Computed values

r2SCAN+SOC run on tetragonal MgZrGa2 in #123, neutral point defect N_i, 32-atom simulation cell finished: near-Fermi-level density of states (DOS, window half-width ≈ 0.4 eV) = 0.320 states/eV per atom
BLYP run on tetragonal Co2ZrSi2 in #139, point defect Mo_Co, 1 out of 10 (remark: doubtful: it includes the strain energy of another functional's geometry) finished: substitution energy = 1.69 eV
DFT-PBEsol run on cubic PbGa2O4 in #227 finished: ΔHf = -1.59 eV/atom
DFT-PBEsol run on orthorhombic MgTe2 in #58 finished: calculated largest spacing between adjacent energy levels near the Fermi level = 0.622 eV, calculated highest occupied to lowest unoccupied eigenvalue gap = 0.622 eV
DFT-r2SCAN run on Ba2InPbP in P21/m, (010) surface, 4.7 Å film finished: mean nearest-neighbour distance = 2.852 angstrom, film thickness (nucleus to nucleus) = 3.479 angstrom, smallest interatomic separation = 2.522 angstrom
MS-B86bl run on hexagonal Fe6AlGaB in #174 (remark: doubtful: it includes the strain energy of another functional's geometry) finished: energy of mixing ΔE_mix (reference states: Fe6Al2B and Fe6Ga2B, both in space group P-62m) = 0.979 meV per atom
DFT-r2SCAN run on tetragonal YGe2TaO8 in #82, neutral point defect v_Ge (site 2 of 2), supercell size: 24 atoms, reference: pure elements finished: E_f = 10.66 eV
PET-OMat-S (machine-learned potential) run on CsCl-type RuSi in Pm-3m, Pb substituting for Si, 1 in 16 finished: substitution energy = 3.98 eV
DFT-HSE06 run on monoclinic Hf3Ta4NbC8 in #10, point defect P_C (next to 3 Hf, 1 Nb and 2 Ta), 1 out of 16 (remark: doubtful: it includes the strain energy of another functional's geometry) finished: substitution energy = 1.74 eV
DFT-PBEsol run on La2ZnGa2 in C2/m finished: min. optical phonon freq. at Γ (imag. as negative) = 45.08 1/cm
DFT-PBEsol run on monoclinic Si2C (110) surface in #10, film thickness 7.7 Å finished: vacuum work function = 4.45 eV
optB86b-vdW run on trigonal MgPb2Se3 in #164, neutral point defect Pb_Se (site 4 of 4), supercell size: 48 atoms, reference: pure elements (remark: doubtful: it includes the strain energy of another functional's geometry) finished: E_f = 3.74 eV